{"formula": "Ni7As", "sg": "Fm-3m", "xc": "DFT (r2SCAN)", "volume per atom [Å³/atom]": 10.9}
{"formula": "CuBe2GaTe4", "sg": "I-42m", "xc": "an optimally tuned hybrid (PBE-based)", "tuned short-range exact-exchange admixture [%]": 31.0, "spatial spread of the Wannier orbital on which the hybrid functional is tuned [Å²]": 6.69}
{"formula": "Cd2GeSiAs4", "sg": "I-4", "xc": "r²SCAN+rVV10", "shear modulus G [GPa]": 32, "elastic modulus [GPa]": 84}
{"formula": "ScHf2N3", "sg": "C2/m", "xc": "DFT (r2SCAN)", "volume per atom [Å³/atom]": 11.5}
{"formula": "MgB4", "sg": "Pnma", "case": "gap: HSE06, wavelength: 365, pitch: 164, height: 292", "xc": "an index that was given by hand", "remark": "with an index that was given by hand", "metalens zone efficiency at 365 nm [%]": 13, "film refractive index at 365 nm": 3.00, "imaginary refractive index k of the film at 365 nm": 0.81}
{"formula": "BaSrMgWO6", "sg": "F-43m", "xc": "r²SCAN with the gap of HSE06, with independent particles", "largest principal refractive index at 450 nm": 2.17}
{"formula": "CuCrTe2", "sg": "R3m", "case": "temperature: 300, mass of: Te, mass: 79.0", "xc": "Boltzmann equation in the hybrid HSE06, with Te's mass set to 79", "remark": "without scattering by electrons or spins, k-mesh untested; metallic, and in good metals electrons carry most of the heat; the lattice part leaves out scattering by electrons, so may be too high", "κL along b at 300 K (BTE, HSE06, one element's mass modified) [W m⁻¹ K⁻¹]": 3.82, "c-axis lattice thermal conductivity κl at T = 300 K from Boltzmann transport with the HSE06 hybrid functional and a modified mass for one element [W m⁻¹ K⁻¹]": 2.80}
{"formula": "barium tetrafluoroborate", "sg": "C2/m", "xc": "r²SCAN+rVV10", "bulk modulus B0 [GPa]": 48}
{"formula": "praseodymium arsenate", "sg": "I41/a", "xc": "DFT (r2SCAN)", "bulk modulus B0 [GPa]": 145}
{"formula": "Ag2Ga2Se3S", "sg": "C2", "xc": "DFT (r2SCAN)", "aa component of the lattice thermal conductivity tensor at 300 K (BTE with r2SCAN force constants) [W m⁻¹ K⁻¹]": 0.60, "κ_lat,b (300 K, BTE, r2SCAN) [W m⁻¹ K⁻¹]": 0.64, "lattice thermal conductivity along the c axis at 300 K (BTE, r2SCAN) [W m⁻¹ K⁻¹]": 0.56, "Λ50 at 300 K (phonon BTE, r2SCAN) [nm]": 4.8, "isotopically pure average lattice thermal conductivity at 300 K (r2SCAN, BTE) [W m⁻¹ K⁻¹]": 0.59, "four-phonon contribution to the total scattering rate of heat-carrying phonons at 300 K (BTE, r2SCAN) [%]": 34.8}
{"formula": "Sc3TaN4", "sg": "P63/mmc", "case": "spin-orbit: if heavy", "xc": "the Boltzmann equation for a metal (on r²SCAN's electron-phonon coupling, with PBEsol's spin-orbit correction)", "electron-phonon resistivity ρe-ph at T = 300 K [μΩ cm]": 27.53, "lowest principal value of ρe-ph at 300 K from r2SCAN with any correction for spin-orbit interaction [μΩ cm]": 25.81, "ratio of worst-direction to best-direction resistivity in r2SCAN, after any SOC correction": 1.23, "conduction-electron mean free path at 300 K calculated with r2SCAN plus any correction for spin-orbit interaction [nm]": 27.4, "Drude momentum relaxation time of electrons at 300 K in r2SCAN, with any spin-orbit coupling correction included [fs]": 54.4, "r2SCAN resistivity of a square wire of width 8 nm at 300 K, including any spin-orbit correction [μΩ cm]": 90.5}
{"formula": "YbSn3", "sg": "Pm-3m", "case": "(211) surface", "xc": "DFT (r2SCAN)", "surface formation energy [J/m²]": 0.61}